Simulation summary

1. BH3* → BH2* + H* on Rh(111) with 2.5 Me-amd per nm², 1.57 nm² cell, Me-amd: N,N'-dimethylacetamidinate: harmonic transition-state theory on optB88-vdW//rev-vdW-DF2 (remark: the same calculation in rev-vdW-DF2 missed its lab check on clean surfaces' barriers; any barrier to entering the layer is left out) log10 of the unblocked reaction probability per gas-surface encounter at 300 °C (no blocking by the layer) 0.0
2. Al4Sb3As (P-43m), interstitial Ta, an ordered alloy: r²SCAN+rVV10 with HSE06 band edges (remark: a lower state may be missing) maximum stable charge state, q_max 2 e, q_min (lowest stable charge state) 0.00 e
3. monoclinic zirconium oxide, Nb(Zr), charge -1, spin 1, about C1 symmetry, nucleus: O with 3 Zr at 2.14 to 2.23 Å and 1 Nb at 2.23 Å, 2.23 Å from the atom with the most spin: r²SCAN on HSE06 geometries oxygen-17 quadrupole coupling constant (QCC) -0.72 MHz, site spin magnetisation (Voronoi-cell integration) 0.060 electrons
4. low-cristobalite SiO2 (101) facet terminated by single silanols at 4.9/nm², surface O atom (bonded to H and Si, and to Ni of the adsorbate; donating an H bond to O; 0.3 Å below the adsorbate-free surface's top heavy atom) beside the adsorbed product of the step Ni(CO)4 → Ni(CO)3* + CO, areal coverage of 0.61 per square nanometer: PBEsol ΔSCF on r²SCAN+rVV10 geometries (remark: its lab check passed, but had no case like this; the product may have lower forms) O 1s core-level binding energy (CLBE, from the surface's pre-adsorption vacuum level, aligned to one measured peak) 538.76 eV, O 1s binding energy shift relative to the substrate peak 0.82 eV
5. zinc-blende ZnSe, V(Se)–N(Se) center, charge -1, atom: N with 4 Zn at 1.91 to 1.98 Å, part of the defect: r2SCAN ground-state q_Bader(N) -1.44 e
6. non-crystalline In–Ga–Zn oxide with [In]:[Ga]:[Zn] = 5:1:3, Zn atom (bonded to 5 O; 2.38 Å from the defect) at interstitial H (charge +1; as a hydroxyl; nearest metals Zn at 2.4 Å, Ga at 2.4 Å, In at 2.4 Å, In at 2.5 Å and Zn at 2.6 Å): r2SCAN (remark: such values missed their lab check; a learned potential made the glass; the sign means little, as η is near 1) nuclear quadrupole coupling constant C_Q of ⁶⁷Zn -20.8 MHz, ηQ 0.99
7. missing Si atom near the Al2O3/4H-SiC(0001) interface, Al2O3/4H-SiC(0001) (Si-face), interface 1, depth 0.8 Å in the 4H-SiC, coordinated by 3 C + 1 O: HISS (remark: one site in one model; shallow levels aren't counted; the defect moves or rebonds away from this site) favored charge state with the Fermi energy at the 4H-SiC VBM 2 e, most stable charge state when EF lies at the CBM of 4H-SiC -4 e
8. Ta(CH3)3Cl2* + H* → Ta(CH3)3Cl* + HCl* on Al3Ta(110) (Al termination, precovered with 17.2 H per nm²), slab area 1.4 × 10⁻¹⁴ cm² per cell: harmonic transition-state theory on r²SCAN+rVV10//rev-vdW-DF2 (remark: the same calculation in rev-vdW-DF2 missed its lab check on clean surfaces' barriers; the surface itself rearranges; the layer rearranges into a higher form than its reference, and a lower one may exist; the barrier may be too high, as the path starts above the reactants' lowest state; the search may have missed a lower arrangement of the layer; may include a further rebuilding of the surface; the path's real top is probably higher; a lower path may have been missed; only an estimate, as no saddle converged; may be too fast, as any rise to the separated fragments isn't counted) common logarithm of the rate constant of the forward reaction in s⁻¹ per site, at 200 °C and unit coverages -23.7, common logarithm of the rate constant of the forward reaction in s⁻¹ per site, at 300 °C and unit coverages -16.9, common logarithm of the rate constant of the forward reaction in s⁻¹ per site, at 400 °C and unit coverages -12.1
9. CuAl2 (I4/mcm), free-standing 3.11 nm thick (110) film, 29 atomic layers, both faces Al-terminated and cut 1.35 Å above the next Al layer, with 4.9 H atoms/nm² adsorbed in an ordered layer on the top face, 300 K, current along [1-1-1]: RPBE on rescaled r²SCAN geometries (remark: not checked against measurements) conductance per unit width in the ballistic limit (Fermi energy shifted by -0.2 eV) 28.3 G₀/nm, conductance per unit width in the ballistic limit (Fermi energy shifted by -0.1 eV) 29.1 G₀/nm, conductance per unit width in the ballistic limit (Fermi energy shifted by +0.1 eV) 26.8 G₀/nm, conductance per unit width in the ballistic limit (Fermi energy shifted by +0.2 eV) 26.5 G₀/nm
10. ordered AlSb0.125As0.875 (F-43m), Pb(Al), ordered alloy, 16e Wyckoff site, 4-fold As coordination, average bond length 2.48 Å: r2SCAN minimum Pb–As interatomic distance in charge state -1 2.82 Å, Pb displacement from the ideal lattice site, charge state -1 0.41 Å
11. amorphous Ga-Zn mixed oxide with a molar Ga-to-Zn ratio of 1:5, O atom (bonded to 4 Zn; 3.06 Å from the defect) at interstitial H (charge -1; as a hydroxyl; nearest metals Zn at 2.4 Å, Zn at 2.5 Å, Zn at 2.5 Å, Zn at 2.6 Å and Ga at 2.8 Å): HSE06 on r²SCAN geometries (remark: such values missed their lab check; a learned potential made the glass; metals trap two of the electrons, and in HSE06 such forms are almost never as stable as charge +1; includes a lasting rearrangement of the glass) NQCC C_Q for ¹⁷O -0.78 MHz
12. aminated monoclinic HfO2(001), with 3.8 bridging NH2 and 3.8 bridging OH per nm², surface O atom (bonded to H and 2 Hf; donating an H bond to O; 0.4 Å below the adsorbate-free surface's top heavy atom) beside reacted ClF3 (split into ClF (with no bond to the surface) and 2 × F (on Hf)), coverage 0.95 per nm²: r²SCAN+rVV10 (remark: the surface is metastable, as it has a lower form; other products may be lower) d(O–H) 0.97 Å, d_min(O–Hf) 2.12 Å, O-Hf bond length (max) 2.14 Å, H···A contact length of the donated hydrogen bond (A = O) 1.78 Å
13. α-AlF3(01-12) with an added AlF3 monomer, reaction Al* + 3 F* + 3 Hdmae(g) → Al(dmae)3(g) + 3 HF(g) (dmae = 2-dimethylaminoethoxide) at the added Al atom (originally bonded to 5 F), periodic surface cell, 1.92 nm² in area: r²SCAN+rVV10 (remark: this method missed its lab check on which materials etch) energy change of the overall reaction per etched atom 3.28 eV
14. gaseous YCp2Br, name: bromobis(cyclopentadienyl)yttrium: ωB97M-V//ωB97X-D3(BJ) weight of C-centered 2p orbitals in the vertical-ionization hole orbital 73 %, weight of Br-centered 4p orbitals in the vertical-ionization hole orbital 23 %, root-mean-square (RMS) radius of the orbital from which the electron is removed in vertical ionization 2.8 Å
15. wurtzite ZnO (P63mc), Al on Zn's site next to Cu on Zn's site, charge +1, spin 1/2, about Cs symmetry, nucleus: Zn with 4 O at 1.96 to 1.97 Å, 3.28 Å from the atom with the most spin, mean of 2 alike: DD-PBE0 on HSE06 geometries (remark: the isotropic part lacks core polarization) a_iso(⁶⁷Zn) -1.28 MHz, Zn-67 anisotropic HFCC A_dip (A∥ = A_iso + 2A_dip) 0.18 MHz
16. HCOOH* → HCO* + OH* on N(CH3)2-precovered Mo(110) (4.5 N(CH3)2/nm²), slab area 1.12 × 10⁻¹⁴ cm² per cell: RPBE//rev-vdW-DF2 (remark: the layer rearranges into a higher form than its reference, and a lower one may exist; the reactant is unbound in this method, so this means little) activation barrier relative to the adsorbed reactant 0.70 eV